Simulation summary

Task: estimate the MS1 result for the hafnium cobalt nickel silicide Hf3CoNi2Si3 in P3m1 (ε_[0001] = +3%, uniaxial).
Answer: electronic DOS in a window of about ±0.2 eV centered on the Fermi energy 0.601 states/eV per atom

Q: What does LDA give for In2GaPBi2 in I-4m2?
A: The electronic DOS in a window of about ±0.2 eV centered on the Fermi energy is 0.104 states/eV per atom.

Task: estimate the rMS-RPBEl result for the barium lead telluride BaPb2Te3 in P-3m1 ((0001) plane strained biaxially by -0.5%).
Answer: harmonic mean of the directional hole effective masses 0.326 mₑ, strain energy E_s 0.325 meV per atom and mean in-plane stress σ_∥ (positive = tensile) -0.237 GPa

Task: estimate the PET-OMat-S (machine-learned potential) result for the strontium gallium tantalum oxide SrGaTaO5 in C2/c (ε_[010] = -1.5%, uniaxial).
Answer: V/N 14.0 Å³/atom

Task: estimate the HSE06 result for SnTe3 in P4/nmm (started as P21/m).
Answer: electronic DOS in a window of about ±0.2 eV centered on the Fermi energy 0.379 states/eV per atom

Task: estimate the HSE06 result for RhCoRu2Ni2 in Cm (at 8 GPa) (remark: doubtful: the cells may be in different spin or electronic states, so their differences needn't come from the stated change).
Answer: electronic DOS in a window of about ±0.4 eV centered on the Fermi energy 0.476 states/eV per atom, near-E_F spin polarization 1.55 % and highest spin magnetic moment among all atomic sites 2.339 μB

Q: What does HSE06 give for the scandium indium selenide ScInSe3 in P21/m?
A: The theoretical minimum vertical band gap is 1.864 eV.

Q: What does PBEsol give for the cobalt platinum nickel silicide CoPtNi2Si4 in Pmm2?
A: The V/N is 12.0 Å³/atom.

Task: estimate the r2SCAN result for Hf2AlC MAX phase in P63/mmc.
Answer: V/N 16.5 Å³/atom

Q: What does PBEsol+DMFT give for inverse Heusler Fe2CoGe ((110) plane strained biaxially by -1%)?
A: The maximum long-time d-shell magnetic moment in the paramagnetic phase is 2.435 μB and the max. d-shell μ_inst is 2.667 μB.

Q: What does PBEsol+D3(BJ) give for rhombohedral lanthanum aluminum oxide in R-3c (under +1.2% shear between [1-100] and [11-20])?
A: The m_e* is 0.62 mₑ.

Q: What does r2SCAN give for Sc4Mn2Fe2Si3Ge in Pm (-3% biaxial strain in the (010) plane)?
A: The V/N is 15.8 Å³/atom.